DFT results

MACE-MPA-0 (machine-learned potential) predicts that the V_Rh^× defect (next to 7 Pt, 4 Rh and 1 Ta) in Pt5Rh6Ta (Cmmm) (36-atom cell, from the pure elements) has a formation energy of 1.52 eV.
v2-sregTM predicts that PtCuCaO4 (Imma) has a theoretical widest gap near the Fermi level of 0.590 eV and a theoretical gap between filled and empty levels of 0.590 eV.
r2SCAN predicts that a (100) film of BaPdInSn2 (about 10 Å thick (on the ordered crystal's own axes), with Cd for the outermost In) (remark: doubtful) has a density of states within about 0.2 eV of the Fermi level of 0.389 states/eV per atom.
AM05 predicts that Al9MoNb2 (C2/m) has a density of states within about 0.4 eV of the Fermi level of 0.277 states/eV per atom, a spin polarisation near the Fermi level of 7.50 % and a largest spin moment on one atom of 0.319 μB.
r2SCAN gives the Ru_Zr^× defect in Ga3RuZr2 (P6_3/mmc) (36-atom cell) a density of states within about 0.4 eV of the Fermi level of 0.534 states/eV per atom.
r2SCAN gives the (001) surface of LaRhSi2 (Cmcm) (8.4 Å film) a density of states within about 0.2 eV of the Fermi level of 0.529 states/eV per atom.
PBEsol gives a neutral H interstitial in BaIrRhB2 (I-4m2) (25-atom cell, from the pure elements) a formation energy of -0.66 eV.
r2SCAN+SOC predicts that the Mg_In defect in Ga2In4PdLa (P4/mmm) (1 in 16) has a density of states within about 0.4 eV of the Fermi level of 0.285 states/eV per atom.
MS-B86bl predicts that the Ni_Cu defect in CuAu-ordered copper aluminium diselenide (1 in 8) (remark: doubtful: it includes the strain energy of another functional's geometry) has a substitution energy of 0.49 eV.
OFR2 gives Bi substituting for Ti (3-fold site) in Ti2Mo2S7Te (P3m1) (1 in 8) (remark: doubtful: it includes the strain energy of another functional's geometry) a substitution energy of 4.31 eV.
HSE06 gives the (001) face of PdCs2H2 (Pnnm) (13.6 Å film) an electron affinity of 1.02 eV.
PBEsol predicts that the (11-20) face of AuSrAs (P-6m2) (4.4 Å film) has an electron affinity of 3.06 eV.
r2SCAN predicts that the V_O^× defect in Sn2Sr6O (P2_1/c) (36-atom cell, from the pure elements) has a formation energy of 6.51 eV.
HSE12 gives Zr4CoPd (P4/mcc) a theoretical band gap of 0.00 eV.
r2SCAN+SOC predicts that the V_Au^× defect in ZnAu2Mg3 (P4/mmm) (24-atom cell, from the pure elements) (remark: doubtful: it includes the strain energy of another functional's geometry) has a formation energy of 1.31 eV.
r2SCAN gives the (11-20) surface of Mo2Ru3Ni (P3m1) (8.1 Å film) a work function of 4.21 eV.
OFR2 predicts that AgCo (P-3m1) has a density of states within about 0.4 eV of the Fermi level of 0.741 states/eV per atom, a spin polarisation near the Fermi level of -61.24 % and a largest spin moment on one atom of 1.906 μB.
HSE06 predicts that the (11-20) surface of Ba2Pt (R-3m) (11.3 Å film) has a work function of 2.25 eV.
r2SCAN predicts that the O_i^× defect in RhAuO2 (P6_3/mmc) (32-atom cell, from the pure elements) has a formation energy of 1.30 eV.
r2SCAN predicts that the (10-10) face of Sn3PtIr2La3 (P-62m) (13.0 Å film) has a work function of 2.71 eV.
TM gives the (11-20) face of InAuZr (P6_3mc) (9.1 Å film) (remark: doubtful: it includes the strain energy of another functional's geometry) a surface energy of 1.81 J/m².
r2SCAN predicts that a film, in (010) orientation, of PtSr2I (about 9 Å thick (on the ordered crystal's own axes)) has a work function of 2.37 eV.
MS1 predicts that the V_Na^× defect in PdNa2H4 (I4/mmm) (28-atom cell) has a theoretical widest gap near the Fermi level of 2.639 eV and a theoretical gap between filled and empty levels of 0.000 eV.
r2SCAN+D3(BJ)+SOC predicts that an atomically thin sheet of copper aluminum telluride (Pm) (2 layers) has a cleavage energy of 0.34 J/m².
HSE06 predicts that a neutral Ti vacancy (site 2 of 3) in NbTi5O12 (C2/m) (36-atom cell, from the pure elements) (remark: doubtful: it includes the strain energy of another functional's geometry) has a formation energy of 10.95 eV.
PBEsol gives the (010) face of InMgBr3 (Pnma) (5.9 Å film) an ionization potential of 6.12 eV.
vdW-DF-C09 gives the (10-10) face of AlIrLu (P-62m) (12.0 Å film) a theoretical band gap of 0.00 eV.
PBEsol predicts that the V_Ge^× defect (site 1 of 6) in SnGe11 (P-4m2) (24-atom cell, Ge-rich) has a formation energy of 2.49 eV.
r2SCAN predicts that the Al_In^× defect (site 3 of 3) in AlGa4In3As8 (Amm2) (32-atom cell) has a theoretical widest gap near the Fermi level of 0.643 eV and a theoretical gap between filled and empty levels of 0.643 eV.
OFR2 predicts that the P_C defect in Nb2Hf2CN2 (C2) (1 in 5) has a density of states within about 0.4 eV of the Fermi level of 0.426 states/eV per atom.
PBEsol+SOC predicts that CoNi3Ag2Al6 (I4mm) (remark: doubtful: it includes the strain energy of another functional's geometry) has an energy of mixing from Co2AgAl3 and Ni2AgAl3 in the P4/mmm structure of 5.829 meV/atom.
r2SCAN predicts that LaNiO3 (R-3c) has a density of states within about 0.2 eV of the Fermi level of 0.297 states/eV per atom.